Calculated properties

## Ba2Ag2AsP (P-6m2)
r2SCAN+rVV10 results
rms displacement along one axis at 298 K (Ba): 0.097 Å
rms displacement along one axis at 298 K (Ag): 0.106 Å
rms displacement along one axis at 298 K (As): 0.101 Å
rms displacement along one axis at 298 K (P): 0.100 Å

## KNdTe4 (P4/nbm)
r2SCAN+rVV10 results
rms displacement along one axis at 298 K (K): 0.155 Å
rms displacement along one axis at 298 K (Nd): 0.110 Å
rms displacement along one axis at 298 K (Te): 0.120 Å

## rankinite (Ca₃Si₂O₇)
DFT-r2SCAN results
rms displacement along one axis at 298 K (Ca): 0.086 Å
rms displacement along one axis at 298 K (Si): 0.069 Å
rms displacement along one axis at 298 K (O): 0.094 Å

## NbOBr2 (C2)
r2SCAN+rVV10 results
rms displacement along one axis at 298 K (Nb): 0.086 Å
rms displacement along one axis at 298 K (O): 0.111 Å
rms displacement along one axis at 298 K (Br): 0.111 Å

## Zr₃GeO₈ (#121)
DFT-r2SCAN results
rms displacement along one axis at 298 K (Zr): 0.061 Å
rms displacement along one axis at 298 K (Ge): 0.059 Å
rms displacement along one axis at 298 K (O): 0.077 Å

## C4H8Li2O8 (P-1)
r2SCAN+rVV10 results
rms displacement along one axis at 298 K (Li): 0.138 Å
rms displacement along one axis at 298 K (H): 0.168 Å
rms displacement along one axis at 298 K (C): 0.113 Å
rms displacement along one axis at 298 K (O): 0.135 Å

## Ca₂MoO₄ (#61)
r2SCAN+U results
rms displacement along one axis at 298 K (Ca): 0.084 Å
rms displacement along one axis at 298 K (Mo): 0.060 Å
rms displacement along one axis at 298 K (O): 0.086 Å

## SrCu3Sn4O12 (Im-3)
DFT-r2SCAN results
rms displacement along one axis at 298 K (Sr): 0.070 Å
rms displacement along one axis at 298 K (Cu): 0.068 Å
rms displacement along one axis at 298 K (Sn): 0.053 Å
rms displacement along one axis at 298 K (O): 0.074 Å

## TaW3 (Cmcm)
DFT-r2SCAN results
rms displacement along one axis at 298 K (Ta): 0.047 Å
rms displacement along one axis at 298 K (W): 0.047 Å

## Rb₂MnO₃ (#63)
r2SCAN+U results
rms displacement along one axis at 298 K (Rb): 0.126 Å
rms displacement along one axis at 298 K (Mn): 0.080 Å
rms displacement along one axis at 298 K (O): 0.120 Å

## MnCr₂Se₃S (#8)
DFT-r2SCAN results
rms displacement along one axis at 298 K (Mn): 0.102 Å
rms displacement along one axis at 298 K (Cr): 0.078 Å
rms displacement along one axis at 298 K (Se): 0.082 Å
rms displacement along one axis at 298 K (S): 0.083 Å

## Na2CeCdO4 (P2/m)
DFT-r2SCAN results
rms displacement along one axis at 298 K (Na): 0.118 Å
rms displacement along one axis at 298 K (Ce): 0.072 Å
rms displacement along one axis at 298 K (Cd): 0.088 Å
rms displacement along one axis at 298 K (O): 0.091 Å

## Mg₂Ga₂Se₅ (#164)
r2SCAN+rVV10 results
rms displacement along one axis at 298 K (Mg): 0.118 Å
rms displacement along one axis at 298 K (Ga): 0.105 Å
rms displacement along one axis at 298 K (Se): 0.104 Å

## Sc3SnS6 (R-3)
DFT-r2SCAN results
rms displacement along one axis at 298 K (Sc): 0.091 Å
rms displacement along one axis at 298 K (Sn): 0.096 Å
rms displacement along one axis at 298 K (S): 0.096 Å

## double perovskite La₂NiMnO₆ (#14)
r2SCAN+U results
rms displacement along one axis at 298 K (La): 0.071 Å
rms displacement along one axis at 298 K (Ni): 0.060 Å
rms displacement along one axis at 298 K (Mn): 0.054 Å
rms displacement along one axis at 298 K (O): 0.083 Å

## MnPt₇ (#225)
DFT-r2SCAN results
rms displacement along one axis at 298 K (Mn): 0.078 Å
rms displacement along one axis at 298 K (Pt): 0.070 Å